{"formula": "amorphous InGaZnO4 (cooled at 3 K/ps)", "case": "O atom (neighbours Zn at 1.88 Å (which has 4 O), Ga at 1.91 Å (5 O), In at 2.09 Å (6 O)), defect-free, quenched sample 3, 1 eV broadening, energy scale calibrated to ZnO's measured peak", "xc": "LAK with a full core hole on r2SCAN geometries", "remark": "not checked against measurements; a learned potential made the glass", "O K-edge absorption intensity at the top of peak 1 of 2 (as a cross section) [Mb]": 0.88, "peak absorption cross section at the oxygen K edge (2nd peak out of 2) [Mb]": 1.02}